C3H6NSb (C2/c) (P = 3 GPa) was studied in DD-RSH-CAM, where its theoretical lowest direct band-gap energy E_dir equals 5.176 eV.
Within BEEF-vdW, Bi2SeTe2 (R3m) is found to have a theoretical lowest direct band-gap energy E_dir of 0.517 eV. Experimentally, Bi2SeTe2 (R-3m) has a band gap of 0.3 eV (n-type).
Within DD-RSH-CAM, SnSi5N8 (Pm) (under +2.25% shear between [010] and [001]) (remark: doubtful: differences from other cells or methods may come from unequal k-meshes, smearings or other settings) is found to have a theoretical lowest direct band-gap energy E_dir of 5.664 eV.
Within r²SCAN50, Ba2SiO4 (P2_1/m) (-3.6% isotropic strain within the (100) plane) is found to have a theoretical lowest direct band-gap energy E_dir of 9.384 eV.
C8H12P4 (P-1) (P = 1.5 GPa) was studied in HSE06+D3(BJ), where its theoretical lowest direct band-gap energy E_dir equals 2.857 eV and its mh* (harmonic average over directions) equals 1.149 m_0.
C4H4Cl2 (P-1) (at 1.5 GPa) was studied in sX-LDA, where its theoretical lowest direct band-gap energy E_dir equals 3.103 eV.
CdSb2 (I4122) was studied in HSEsol, where its theoretical lowest direct band-gap energy E_dir equals 0.620 eV.
Within PBE0, Hg2SnSiP4 (I-4) (on the lattice of Hg2GeSiP4) is found to have a theoretical lowest direct band-gap energy E_dir of 2.268 eV.
CO2 (P6_222) was studied in GLLB-SC, where its theoretical lowest direct band-gap energy E_dir equals 10.14 eV.
Within evGW0@PBEsol, Li2CdSiSe4 (Pmn2_1) is found to have a theoretical lowest direct band-gap energy E_dir of 3.344 eV and a median ħω of optical transitions of 7.311 eV.
CHCl3 (P6_3) (P = 8 GPa) was studied in B3PW91, where its theoretical lowest direct band-gap energy E_dir equals 6.673 eV.
thiourea (CH4N2S) phase VI (Pnma) was studied in rVV10, where its theoretical lowest direct band-gap energy E_dir equals 3.271 eV.
Li2CdTe2 (P2_1/m) (P = 1 GPa) was studied in GW (G₀W₀@HSE06), where its theoretical lowest direct band-gap energy E_dir equals 1.961 eV.
Within HSE06, In2Al3As4Sb (I-4m2) is found to have a theoretical lowest direct band-gap energy E_dir of 1.389 eV.
Ga2PAs (Cm) (+3% isotropic strain within the (010) plane) was studied in evGW0@r²SCAN, where its theoretical lowest direct band-gap energy E_dir equals 1.632 eV. Experiment gives GaP0.5As0.5 (alloy, F-43m) a smallest direct gap of 2.04 eV (polycrystal, 1e+17 carriers per cm³, 300 K, electroreflectance).
LaBiAl2O6 (P4/mmm) was studied in evGW@r²SCAN, where its theoretical lowest direct band-gap energy E_dir equals 5.100 eV.